First-principles data

* PbMnCr2O8 (C2/m): r2SCAN+U average QTAIM atomic volume of Pb 21.5 Å³, average QTAIM atomic volume of Mn 9.2 Å³, average QTAIM atomic volume of Cr 7.3 Å³, average QTAIM atomic volume of O 16.1 Å³
* Ir2ZnB2 (I4/mmm, tetragonal): r2SCAN meta-GGA average QTAIM atomic volume of Ir 16.8 Å³, average QTAIM atomic volume of Zn 10.4 Å³, average QTAIM atomic volume of B 5.8 Å³
* Ba2AlWO6 (I4/mmm): HSE06 hybrid DFT calculated lowest direct bandgap 1.29 eV
* CoPd2Ag (R3m): r2SCAN meta-GGA formation energy 0.04 eV atom⁻¹